DFT results

beta-quartz GeO2
functional: PBE+D3
calculated bandgap: 3.04 eV
measured: GeO2 (rutile, P42/mnm): band gap 4.68 eV

cubic VPtSi(110) (F-43m), 10.2 Å film
functional: LDA
remark: doubtful: it includes the strain energy of another functional's geometry
surface energy: 2.04 J m-2